Calculated properties

1. B1 Mg3 N3 [#123]: DFT-r2SCAN lowest optical-branch frequency at the BZ center (negative for an imaginary mode) 152.9 1/cm
2. Ga1 In6 N2 Sb5 [#160]: MACE-MPA-0 (machine-learned potential) lowest optical-branch frequency at the BZ center (negative for an imaginary mode) -172.6 1/cm
3. Mo1 Ta5 [#65]: EAM (force field) lowest optical-branch frequency at the BZ center (negative for an imaginary mode) 69.77 1/cm
4. NbMoSiC3 [P3m1]: PET-OMat-S (machine-learned potential) lowest optical-branch frequency at the BZ center (negative for an imaginary mode) 57.98 1/cm
5. TlNa2Bi [Pmmn]: DFT-PBEsol lowest optical-branch frequency at the BZ center (negative for an imaginary mode) 31.13 1/cm
6. V6NiSi [Pm-3]: SevenNet-l3i5 (machine-learned potential) lowest optical-branch frequency at the BZ center (negative for an imaginary mode) 156.0 1/cm
7. Mg2Co5O7 [Imm2]: rigid-ion Morse (force field) lowest optical-branch frequency at the BZ center (negative for an imaginary mode) 50.14 1/cm
8. Ag6 Au1 Sc4 Zn1 [#107]: PET-OMat-S (machine-learned potential) lowest optical-branch frequency at the BZ center (negative for an imaginary mode) 45.84 1/cm